DFT results

orthorhombic SrLaCuTeS2 (space group Cmcm, orthorhombic) was studied in r2SCAN+rVV10, where its average volume per atom equals 27.6 Å3/atom.